Simulation summary

Crystal & Case & Theory & Remark & Solute energy relative to that at its most favourable site in bulk Ru (negative values indicate a segregation tendency) [eV] \\
\hline
interstitial oxygen at an asymmetric 22° grain boundary in hexagonal close-packed ruthenium, boundary planes (10 -9 -1 7)/(5 -11 6 7) & MLIP stability rank 100/136 (rank 1 most stable), solute coverage 0.84 atoms/nm² & r²SCAN & not checked against measurements & -0.57 \\